Q: What does LDA give for Ag4Ga4S6TeSe [P1] (remark: doubtful: it includes the strain energy of another functional's geometry)?
A: The alloy formation enthalpy from the C2 parent compounds Ag2Ga2S3Se and Ag2Ga2S3Te is 2.289 meV per atom.